Calculated properties

compound	case	method	remark	result
gas-phase electron-impact dissociative ionization SiBr2I + e⁻ → I⁺ + SiBr2 + 2e⁻	-	B2GP-PLYP-D3(BJ)//ωB97X-D3(BJ)	not checked against measurements	0 K thermochemical threshold energy 11.77 eV
Mg segregant at the O-terminated Cu(111)/SiO2(0001) coincidence interface (SiO2 as α-quartz)	substituting on the most compressed Cu site, one solute atom per 0.66 nm², matched at 4:1 surface cells, rotated by 0°, SiO2 strained by 2.8% and 2.8%	r2SCAN	not checked against measurements; an idealized interface, with no sites tried inside the SiO2	segregation energy ΔE_seg from a bulk Cu substitutional site (negative if bound) 0.02 eV